First-principles data

HSE06 hybrid DFT gives Ru4TeSe7 (Pm) a calculated band-gap energy of 1.28 eV.

HSE06 hybrid DFT predicts that Ba₂TeO₅ (Pnma) has a calculated band-gap energy of 3.66 eV.

r2SCAN meta-GGA gives CsSrRu4As4 (P4/mmm) a calculated band-gap energy of 0.00 eV.

GGA-PBEsol predicts that Ga₂Ti₅ (Imma) has a calculated band-gap energy of 0.00 eV.